BGeLiO3 [P-1] | r2SCAN | net spin moment 0.00 μ_B/atom
Ti3ZnSb2 [P-4m2] | r2SCAN | net spin moment 0.00 μ_B/atom
AuInPtSc [F-43m] | PBE | net spin moment 0.00 μ_B/atom
Er2MgSe4 [Fd-3m] | r2SCAN+rVV10 (remark: 4f moments left out) | net spin moment 0.00 μ_B/atom
AlB2-type B2Y [P6/mmm] | r2SCAN | net spin moment 0.00 μ_B/atom
MnTi(BO3)2 [R-3] | r2SCAN+U (remark: the magnetic order is undecided) | net spin moment 0.00 μ_B/atom
Co2LiSb6 [R-3] | r2SCAN | net spin moment 0.00 μ_B/atom
LiHfTiO4 [Imma] | r2SCAN | net spin moment 0.00 μ_B/atom